With r²SCAN, we obtain for MgMoPt6 (P4/mmm) a volume of 15.2 Å³ per atom.

Calculations on orthorhombic Cu2OSe (Cmcm, No. 63) with r²SCAN yield a mean Bader charge (Cu) of 0.80 e, a mean Bader charge (O) of -1.10 e and a mean Bader charge (Se) of -0.49 e.

With r²SCAN+rVV10, we obtain for trigonal Cs3Mg2PuCl9 (P-3m1, No. 164) an energy of formation of -2.33 eV per atom.

With r²SCAN, we obtain for orthorhombic La2FePtSi4 (Amm2, No. 38) a net moment of 0.00 μB per atom.

With r²SCAN, we obtain for cubic CaYRu4 (F-43m, No. 216) a states at the Fermi level per eV per atom of its element (Ca 3d) of 0.19, a states at the Fermi level per eV per atom of its element (Y 4d) of 0.36 and a states at the Fermi level per eV per atom of its element (Ru 4d) of 1.13.

With r²SCAN+U, we obtain for triclinic BaFeSn2F8 (P-1, No. 2) an elastic constant (C45) of 1.1 GPa, an elastic constant (C46) of 0.3 GPa and an elastic constant (C56) of -0.4 GPa.

With r²SCAN, we obtain for rhombohedral YPt4ZnAl2 (R-3m, No. 166) a bulk modulus of 147 GPa.

With r²SCAN, we obtain for monoclinic Ca3TaO6 (C2/m, No. 12) a magnetisation of 0.085 T and a spin polarisation at Fermi level of -100 %.